First-principles data

According to PBEsol, a two-dimensional crystal of Pt2Se3Te (remark: doubtful) has an electron affinity of 4.94 eV.
According to PBEsol, a sheet of Hf2ZrSnSe4Te3S (remark: doubtful: the cell and its end members may not have kept one structure) has an energy of mixing from Hf2Zr2Se4Te3S and Hf2Sn2Se4Te3S as such sheets of 8.018 meV/atom.
At the PBE+D3(BJ) level, YTaBr2Cl6 (#1) shows a volume of 29.3 Å³/atom.
According to WC, a neutral Sn monovacancy in cubic Mg2Sn (cell size N_atoms = 24) (remark: doubtful) has a density of states within about 0.4 eV of the Fermi level of 0.227 states/eV per atom.